First-principles data

At the r2SCAN+rVV10 with HSE06 band edges level, interstitial H in CaAgSbTe3 (space group P21/m) (in the growth that favours it most) shows a formation energy with Fermi level in mid gap of 1.62 eV.